Computed values

Ti3TaC3 (Cmcm) | r2SCAN | a-axis length 8.712 Å | unit-cell parameter b 8.630 Å | unit cell dimension c 4.327 Å | D_calc 7.363 g/cm3 | average distance from each atom to its closest neighbor 2.117 Å | shortest Ta nearest-neighbour distance 2.161 Å
V6CrGe (P3) | r2SCAN | average DOS within approximately ±0.4 eV of the Fermi level 0.966 states/eV per atom | relative energy E_rel (reference: Pm-3 ordering) -12.34 meV atom⁻¹
Pb2CdSnS4 (P4mm), +1.5% biaxial strain in the (001) plane, other dimensions held | BEEF-vdW | E_strained − E_unstrained 4.005 meV atom⁻¹ | average in-plane stress (tensile positive) 1.704 GPa
AgCu (R-3m), -1.5% uniaxial strain along [0001] | r2SCAN | a-axis length 2.790 Å | unit cell dimension c 12.90 Å | D_calc 9.818 g/cm3 | average distance from each atom to its closest neighbor 2.687 Å | shortest Ag nearest-neighbour distance 2.687 Å | maximum first-shell bond length around silver 2.790 Å; vs observed: unstrained AgCu (amorphous): density 9.75 g/cm³ (metallic glass)
BaPd3Ni2 (P6/mmm) | PET-OMat-S (machine-learned potential) | softest optical mode frequency at q = 0 (negative if unstable) 76.63 cm-1
Ti4Pd3Pt (Fmm2) | SOGGA | average volume per atom 15.0 Å³/atom
Ti2SnP (P63/mmc) | PET-OMat-S (machine-learned potential) | E_f -0.82 eV per atom
Mn2AlSi (I4/mmm), spins ferromagnetic | PBEsol | E_f -0.30 eV per atom